Compound  Symmetry  Method  Result
CaMnF6  #148  r2SCAN+U  magnetisation μ0M 0.32 T
MgCo4In  #216  r2SCAN  magnetisation μ0M 1.00 T; degree of spin polarisation at the Fermi energy -51 %
C26H18Mn4N20O10  #2  r2SCAN+rVV10  magnetisation μ0M 0.009 T; degree of spin polarisation at the Fermi energy -22 %
Pb8MnSi6O21  R-3c  r2SCAN+U  magnetisation μ0M 0.11 T